Formula; Space group; Functional; Formation energy per atom [eV atom⁻¹]; experiment
orthorhombic Ga2Se3; Imm2; vdW-DF-cx; -0.54; Ga2Se3 (phase not stated): formation enthalpy = -405.85 kJ/mol, or -0.84127 eV/atom (298 K)